Calculated properties

We ran r2SCAN+rVV10 on B2 ScAl and found that its D_calc is 3.14 g/cc, its E_coh per atom is 4.46 eV per atom and its Fermi-level density of states is 0.357 per eV per atom.

We ran DFT-r2SCAN on Cu3ScSe3 (R-3) and found that its magnetic moment per atom is 0.0 μB per atom.

When Sc3MoO6 (Ia-3) is calculated with r2SCAN+U, the ΔE_f is -3.5 eV per atom.

We ran DFT-r2SCAN on Fe2Pd (Fd-3m) and found that its modulus of rigidity (G) is 86 GPa and its elastic modulus (E) is 222 GPa.

We ran DFT-r2SCAN on the (11-26) surface plane of TaNb2Be9 (R-3m) and found that its work function φ is 4.3 eV.

When Hf3B2 (P4/mbm) is calculated with DFT-r2SCAN, the ΔE_f is -0.5 eV per atom.

When TaPtTe5 (Cmcm) is calculated with r2SCAN+rVV10, the magnetic moment per atom is 0.0 μB per atom.

We ran DFT-r2SCAN on Heusler MgNi2In (Fm-3m) and found that its ΔE_f is -0.2 eV per atom.

We ran DFT-r2SCAN on the Cu_i defect in rocksalt CdO and found that its binding energy E_b of one inserted Cu atom is -2.66 eV, its relaxation volume Ω_rel of an interstitial copper atom is 21.4 Å³ and its net cell magnetic moment change ΔM for one added Cu atom is 0.00 Bohr magnetons.

When the (112) surface plane of CrMn2AlB4 (Pmmm) is calculated with DFT-r2SCAN, the surface energy per unit area is 2.3 J/m^2.

We ran r2SCAN+rVV10 on Hg2Sn2SbP3 (C2) and found that its ΔE_f is 0.0 eV per atom.

We ran r2SCAN+rVV10 on the (100) surface plane of NaTlO (C2/m) and found that its semilocal electron affinity χ = E_vac − E_C is 3.19 eV and its semi-local DFT ionization potential (IP) is 4.21 eV.

When the Li_i defect in Sr4Sn4O11 (P1) is calculated with the study of a defect (r2SCAN, against HSE06's band edges, with one trapped carrier's self-interaction removed), the E_f(defect) at E_F = (E_V + E_C)/2 for the most favorable chemical potentials is 1.68 eV and the energy to form the interstitial from its elemental reservoir at a mid-gap Fermi level is 0.23 eV.

When Fe on Al's site in zinc-blende AlP (F-43m) is calculated with the study of a defect (r2SCAN, along one configuration coordinate), the defect emission linewidth (FWHM) at T = 300 K is 0.18 eV.

When Hg4SiSe6 (Cc) is calculated with r2SCAN+rVV10, the D_calc is 7.46 g/cc, the energy above the lowest-energy combination of other phases is 6 meV per atom and the E_coh per atom is 2.49 eV per atom.

When Sn3Se4 (R-3m) is calculated with DFT-HSE06, the computed band gap E_g is 0.0 eV.

When Ba7SrTi8O24 (I4mm) is calculated with HSE06 with spin-orbit coupling where it matters, over all directions, the m_e* is 0.67 m_0.

When the (311) surface plane of Ca2Ga3 (Fdd2) is calculated with DFT-r2SCAN, the surface energy per unit area is 0.9 J/m^2.

We ran DFT-r2SCAN on stannite-type CuZn2GaS4 and found that its D_calc is 4.27 g/cc, its energy above the lowest-energy combination of other phases is 3 meV per atom and its E_coh per atom is 3.53 eV per atom.

We ran RPBE on the (51-1) surface plane of Pd8Au2Al (C2/m) (remark: on (51−1), next to Pd) and found that its RPBE energy barrier for H2 dissociation from the molecularly adsorbed state is 0.06 eV and its H2 dissociation TS energy (RPBE) is -0.03 eV.

We ran DFT-r2SCAN on the (112) surface plane of BaPd2Zn2 (I4/mmm) and found that its surface energy per unit area is 0.8 J/m^2.

We ran DFT-r2SCAN on the (110) surface of Ag5Al4 (Cmcm) and found that its surface energy per unit area is 0.9 J/m^2.

When MgRhIn4 (I4/mcm) is calculated with r2SCAN+rVV10, the ΔE_f is -0.3 eV per atom.

When the (100) surface of AlSbO4 (I41md) is calculated with DFT-r2SCAN, the ionization potential is 8.0 eV.

We ran DFT-HSE06 on Ag2TeBr6 (R-3) and found that its computed band gap E_g is 2.9 eV.

When BaSrZnWO6 (F-43m) is calculated with DFT-HSE06, the magnetic moment per atom is 0.0 μB per atom.

We ran DFT-r2SCAN on PtGeSb (P2/m) and found that its compression modulus is 115 GPa.

When the neutral V_O defect in Pb2HfTiO6 (I4mm) (oxygen chemical potential at its upper limit) is calculated with r2SCAN+U, the E_form is 5.4 eV.

When the (010) surface of Ba2SmInSe5 (Cmc21) is calculated with r2SCAN+rVV10 (remark: 4f levels left out), the ionization potential is 5.5 eV.

We ran DFT-r2SCAN on FePt2Cu (P4/mmm) and found that its modulus of rigidity (G) is 88 GPa and its elastic modulus (E) is 232 GPa.

We ran the study of a defect (r2SCAN+rVV10, along one configuration coordinate) on the As_Se defect in Sb8Se9S3 (P-1) and found that its defect electron-phonon coupling strength (Huang-Rhys S) is 19.8 and its acceptor emission bandwidth at RT is 0.30 eV.

When Cs2AsTe3 (P21/c) is calculated with G0W0 with spin-orbit coupling, the computed band gap E_g is 1.7 eV.